DFT results

Within HSE06+D3(BJ), Sb6S2Se2Te5 in C2/m is found to have a computed largest energy gap near the Fermi level of 0.365 eV and a computed E_LUMO − E_HOMO of 0.365 eV.